SOGGA run on TaTiRuO6 (P42nm, #102) finished: magnetic moment per atom = 0.11 μ_B/atom
r2SCAN+D3(BJ) run on Sn2TeSe6 (P-31m, #162) finished: incompressibility = 30 GPa
PET-MAD-S 1.6 (machine-learned potential) run on Ga2CaSr2As4 (C2/m, #12) finished: E_form = -1.02 eV/atom
HSE06 run on PtCaSb2 (P4/nmm, #129), on the lattice of CaNiSb2 finished: calculated band gap Eg = 0.00 eV
PBEsol run on RuCuCe2Si2 (P-4m2, #115), -0.75% biaxial strain in the (001) plane finished: perpendicular strain ε⊥ along the (001) normal = 0.743 %
MACE-MPA-0 (machine-learned potential) run on ZnLuPO (R-3m, #166) finished: c44 = 44.85 GPa, Poisson's ratio (Hill) = 0.291, longitudinal wave speed cL in a polycrystal = 4.931 km/s, speed of sound (shear waves, polycrystal) = 2.676 km/s, elastic Debye temperature θD = 352.7 K
PBEsol+U run on YCs3F6 (Fm-3m, #225) finished: CBM effective mass = 0.47 m₀
optPBE-vdW run on Ag4Y3LaO4 (I4mm, #107), -1% biaxial strain in the (100) plane finished: density of states within about 0.4 eV of the Fermi energy = 0.215 states/eV per atom
mTASK run on Pb2ZnPtO6 (R3, #146) finished: reciprocal of the direction-averaged inverse hole effective mass = 1.638 m₀
v2-sregTM run on Fe2Ir (C2/m) finished: density of states within about 0.2 eV of the Fermi energy = 1.015 states/eV per atom, spin polarization ratio near the Fermi energy = 1.09 %, max. atomic spin moment ms = 2.454 Bohr magnetons
r²SCAN run on GaZn2Sc (Cmcm, #63) finished: density = 6.163 g/cm3, mean nearest-neighbour distance = 2.594 Å, a = 4.177 Å, cell parameter along the b axis = 9.808 Å, c lattice constant = 6.458 Å, avg. NN distance at the Sc site (17 neighbors) = 3.141 Å
rev-vdW-DF2 run on SbB3N4 (Cm, #8), on the lattice of AlB3N4 finished: CBM effective mass = 0.59 m₀
r²SCAN run on InSiTe3, nanosheet, -1.5% biaxial strain in its plane finished: ionization potential = 5.40 eV
LDA run on NiAs-type SnIr, -0.75% biaxial strain in the (11-20) plane finished: density of states within about 0.2 eV of the Fermi energy = 0.412 states/eV per atom, average Fermi velocity = 7.439 10⁵ m/s, strain energy = 1.556 meV/atom, mean in-plane normal stress in the tension-positive convention = -1.630 GPa
PBEsol+DMFT run on PbCoRhTi (F-43m, #216) (remark: not the ground state) finished: calculated band gap Eg = 0.00 eV
PET-OMat-S (machine-learned potential) run on CuGdGe (P63/mmc, #194) finished: c44 = 54.87 GPa, Poisson's ratio (Hill) = 0.237, longitudinal wave speed cL in a polycrystal = 4.259 km/s, speed of sound (shear waves, polycrystal) = 2.500 km/s, elastic Debye temperature θD = 305.2 K